When Sb substituting for Bi (3-fold site) in BiAt in C2/m (1 in 12) is calculated with SG4 (remark: doubtful: it includes the strain energy of another functional's geometry), the substitutional energy is 0.07 eV.
We ran GAM on the point defect Li_Zn in YSc2Pd4Zn in No. 166 (1 in every 4 substituted) and found that its substitutional energy is 0.65 eV.
When the point defect Tl_K in K2LiScCl6 in No. 87 (1 in every 10 substituted) is calculated with DFT-PBEsol, the substitutional energy is 2.10 eV.
When the point defect Zn_Mn (next to 4 Co and 4 Mn) in Mn2CoAl in No. 216 (1 in every 16 substituted) is calculated with MACE-MPA-0 (machine-learned potential), the substitutional energy is 0.38 eV.
We ran DFT-r2SCAN on the point defect Ta_W in WV2O6 in No. 136 (1 in every 4 substituted) and found that its substitutional energy is -2.74 eV.
We ran PET-OMat-S (machine-learned potential) on the point defect Si_P in SrTiP2O8 in No. 15 (1 in every 8 substituted) and found that its substitutional energy is 0.52 eV.
When Mg substituting for Ag (next to 10 Ag and 2 Al) in Ag2Al in P2/m (1 in 16) is calculated with DFT-PBEsol, the substitutional energy is -0.38 eV.
We ran DFT (LDA) on In substituting for Ge (next to 3 Ge and 1 Sn) in Sn3Ge2 in Cm (1 in 12) (remark: doubtful: it includes the strain energy of another functional's geometry) and found that its substitutional energy is 0.04 eV.
When In substituting for Mg (site 1 of 2) in MgCd2ZnO4 in Cm (1 in 4) is calculated with DFT-PBEsol (remark: doubtful: it relaxed to a cell whose proportions differ from the given one's by over 8%), the substitutional energy is 2.33 eV.
When Ge substituting for In (next to 2 P and 2 Te) in AgIn3P2Te2 in P-4m2 (1 in 12) is calculated with DFT (LDA) (remark: doubtful: it includes the strain energy of another functional's geometry), the substitutional energy is 1.16 eV.
When the point defect Nb_Ti (next to 4 Bi and 8 Ti) in Ti7Bi in No. 139 (1 in every 28 substituted) is calculated with DFT (LDA) (remark: doubtful: it includes the strain energy of another functional's geometry), the substitutional energy is 0.59 eV.
When the point defect Cr_Fe (site 2 of 2) in orthorhombic FeSi2 (1 in every 8 substituted) is calculated with r2SCAN+rVV10, the substitutional energy is 1.25 eV.
When the point defect Bi_Si (site 2 of 2) in AuSiAs in No. 1 (1 in every 12 substituted) is calculated with vdW-DF-C09 (remark: doubtful: it includes the strain energy of another functional's geometry), the substitutional energy is 1.32 eV.
We ran DFT-PBEsol on the point defect Ga_Al in LaYAl2 in No. 123 (1 in every 16 substituted) and found that its substitutional energy is -0.40 eV.
When Bi substituting for Nb (site 1 of 2) in Ti3Nb2VN6 in Pmm2 (1 in 8) is calculated with DFT-PBEsol, the substitutional energy is 7.22 eV.
When the point defect W_Ti in TiIrSi in No. 62 (1 in every 8 substituted) is calculated with DFT-r2SCAN, the substitutional energy is 1.71 eV.
When the point defect Sb_Te (site 2 of 2) in ordered CdS0.25Te0.75 in No. 25 (1 in every 12 substituted) is calculated with DFT-r2SCAN (remark: doubtful), the substitutional energy is 1.77 eV.
We ran r2SCAN+SOC on the point defect La_Ba (next to 3 Ba, 12 Mg and 1 Sr) in ordered Ba0.75Sr0.25Mg2 in No. 156 (1 in every 9 substituted) (remark: doubtful: it includes the strain energy of another functional's geometry) and found that its substitutional energy is 0.07 eV.
When the point defect Cd_In in Bi3InSe6 in No. 36 (1 in every 4 substituted) is calculated with DFT-HSE06, the substitutional energy is 1.07 eV.
When the point defect Pb_Au in Au3NbTe4 in No. 215 (1 in every 12 substituted) is calculated with DFT-PBEsol, the substitutional energy is 1.49 eV.
We ran PET-OMAD-S (machine-learned potential) on the point defect Ga_Zn in Ba2Zn2AsSbF2 in No. 99 (1 in every 8 substituted) and found that its substitutional energy is 0.22 eV.
We ran DFT-PBEsol on the point defect Cr_Pd in pyrite-type PdN2 (1 in every 16 substituted) (remark: doubtful) and found that its substitutional energy is -1.07 eV.
When the point defect Zr_Ta in TaWMoP3 in No. 146 (1 in every 4 substituted) is calculated with r2SCAN+SOC, the substitutional energy is -0.61 eV.
We ran DFT-r2SCAN on Mn substituting for Cu in Ag5Cu in P-3m1 (1 in 4) (remark: doubtful) and found that its substitutional energy is -0.28 eV.
We ran PET-MAD-S 1.6 (machine-learned potential) on the point defect Br_I in AgHgSI in No. 19 (1 in every 8 substituted) and found that its substitutional energy is -0.25 eV.
We ran SCAN on the point defect O_P in NiAs-type AlP (1 in every 24 substituted) (remark: doubtful: it includes the strain energy of another functional's geometry) and found that its substitutional energy is -3.27 eV.
We ran optB88-vdW on the point defect F_N in chalcopyrite-type CuPN2 (1 in every 16 substituted) (remark: doubtful: it includes the strain energy of another functional's geometry) and found that its substitutional energy is 0.19 eV.
When the point defect As_Si in TaSi2 in No. 151 (1 in every 18 substituted) is calculated with OFR2 (remark: doubtful: it includes the strain energy of another functional's geometry), the substitutional energy is 0.55 eV.
When the point defect W_Sc (6-fold site) in Sc2Ir in No. 227 (1 in every 16 substituted) is calculated with DFT (LDA) (remark: doubtful: it includes the strain energy of another functional's geometry), the substitutional energy is 1.22 eV.
When the point defect Na_Mg in Mg2RuH4 in No. 63 (1 in every 16 substituted) is calculated with DFT-r2SCAN, the substitutional energy is 1.55 eV.
When Nb substituting for V in Ti3VC2P2 in P3m1 (1 in 4) is calculated with DFT-HSE06, the substitutional energy is -0.12 eV.
We ran DFT-HSE06 on the point defect Ca_Mg in MgIn2SnAs4 in No. 121 (1 in every 4 substituted) (remark: doubtful: it includes the strain energy of another functional's geometry) and found that its substitutional energy is -0.22 eV.